DFT results

formula; system; theory; remark; result
reaction cyclo[CH(SiI)CHCHCHCH]* → cyclo[CH(Si)CHCHCHCH]* + I* on Si-terminated hexagonal MoSi2(10-11); -; harmonic transition-state theory on rev-vdW-DF2; "this method missed its lab check on barriers; the surface itself rearranges"; log₁₀(k_−1/s⁻¹), reverse step, per site with θ = 1 for each reacting adsorbate, T = 300 °C 3.7
the reaction RhCp(CO)2* + O* → RhCp(CO)* + CO2* on Rh(211); -; harmonic transition-state theory on RPBE//rev-vdW-DF2; "the saddle is only one stage's, and another may be higher; the barrier may be far too high, as the path may not begin at the reactant's lowest pose; DFT didn't follow the whole path"; log₁₀(k_−1/s⁻¹), reverse step, per site with θ = 1 for each reacting adsorbate, T = 300 °C 2.5
Al(CH3)2BrCl* → Al(CH3)2Cl* + Br* on the Al-terminated Al3Ti(110) surface; -; harmonic transition-state theory on RPBE//rev-vdW-DF2; an adsorbate has partly split; log₁₀(k_−1/s⁻¹), reverse step, per site with θ = 1 for each reacting adsorbate, T = 300 °C 9.3
the reaction Ir(CH2CHCH2)(CO)3* + O* → Ir(CO)3* + CH2CH(CH2)O* on Ir(111); -; harmonic transition-state theory on r2SCAN+rVV10//rev-vdW-DF2; "the same calculation in rev-vdW-DF2 missed its lab check on barriers; the saddle is only one stage's, and another may be higher; the barrier may be far too high, as the path may not begin at the reactant's lowest pose; DFT didn't follow the whole path"; log₁₀(k_−1/s⁻¹), reverse step, per site with θ = 1 for each reacting adsorbate, T = 300 °C -10.3
reaction Al(C2H5)(acac)* → Al(acac)* + C2H5* on Al/Co-terminated CoAl(110); acac: acetylacetonate; harmonic transition-state theory on rev-vdW-DF2; this method missed its lab check on barriers; log₁₀(k_−1/s⁻¹), reverse step, per site with θ = 1 for each reacting adsorbate, T = 300 °C 8.0
reaction Ru(Me-amd)(CO)* → Ru(CO)* + Me-amd* on Ru(10-11); Me-amd: N,N'-dimethylacetamidinate; harmonic transition-state theory on RPBE//rev-vdW-DF2; -; log₁₀(k_−1/s⁻¹), reverse step, per site with θ = 1 for each reacting adsorbate, T = 300 °C 7.4
Mo(110)-mediated dissociation MoO((CH3)3CN)_ad → Mo((CH3)3CN)_ad + O_ad; -; harmonic transition-state theory on rev-vdW-DF2; "this method missed its lab check on barriers; a bond is so stretched that an adsorbate may be little more than its pieces; a ligand is bound by another atom than usual; the saddle has no imaginary mode on a rigid slab; the barrier may be too low, as DFT didn't follow the whole path; an earlier saddle may be higher"; log₁₀(k_−1/s⁻¹), reverse step, per site with θ = 1 for each reacting adsorbate, T = 300 °C 7.8
surface dissociation step CH3CH2CH3* + * → CH3CH2CH2* + H* on Ni/Si-terminated NiSi(111); -; harmonic transition-state theory on RPBE//rev-vdW-DF2; -; "log₁₀(k_−1/s⁻¹), reverse step, per site with θ = 1 for each reacting adsorbate, T = 300 °C -4.1; log10 of the probability of reaction per surface impingement from the gas at 300 °C -15.2"
elementary step Mo(NH2)(CO)2* → Mo(NH)(CO)2* + H* on β-Mo2N(001) (Mo/N termination); -; harmonic transition-state theory on optB88-vdW//rev-vdW-DF2; the same calculation in rev-vdW-DF2 missed its lab check on barriers; log₁₀(k_−1/s⁻¹), reverse step, per site with θ = 1 for each reacting adsorbate, T = 300 °C 0.2
dissociation of adsorbed SiH3CH3 into SiH2CH3* and H* on Si-terminated C54 TiSi2(111); -; harmonic transition-state theory on RPBE//rev-vdW-DF2; only an estimate, as no saddle converged; "log₁₀(k_−1/s⁻¹), reverse step, per site with θ = 1 for each reacting adsorbate, T = 300 °C 9.1; log10 of the probability of reaction per surface impingement from the gas at 300 °C -6.4"
reaction SiN* → N* + Si* on Si-terminated NbSi2(10-12); -; harmonic transition-state theory on RPBE//rev-vdW-DF2; the surface itself rearranges; log₁₀(k_−1/s⁻¹), reverse step, per site with θ = 1 for each reacting adsorbate, T = 300 °C 6.8
the reaction Al(CH3)Br* → AlBr* + CH3* on Al-terminated Al3Ta(110); -; harmonic transition-state theory on r2SCAN+rVV10//rev-vdW-DF2; "the same calculation in rev-vdW-DF2 missed its lab check on barriers; the surface itself rearranges; the saddle has no imaginary mode on a rigid slab"; log₁₀(k_−1/s⁻¹), reverse step, per site with θ = 1 for each reacting adsorbate, T = 300 °C 13.0
CH3C(CH3)N* → CH3C(CH2)N* + H* on the Si-terminated TaSi2(10-12) surface; -; harmonic transition-state theory on rev-vdW-DF2; "this method missed its lab check on barriers; the surface itself rearranges"; log₁₀(k_−1/s⁻¹), reverse step, per site with θ = 1 for each reacting adsorbate, T = 300 °C 3.2
elementary step SiCl4* → SiCl3* + Cl* on the Si-terminated (011) surface of MnP-type RhSi (axes b < a < c); -; harmonic transition-state theory on RPBE//rev-vdW-DF2; -; "log₁₀(k_−1/s⁻¹), reverse step, per site with θ = 1 for each reacting adsorbate, T = 300 °C -5.4; log10 of the probability of reaction per surface impingement from the gas at 300 °C -16.0"
CHNH2* → NH2* + CH* on Si-terminated PtSi(011) (b < a < c); -; harmonic transition-state theory on RPBE//rev-vdW-DF2; the surface itself rearranges; log₁₀(k_−1/s⁻¹), reverse step, per site with θ = 1 for each reacting adsorbate, T = 300 °C 0.1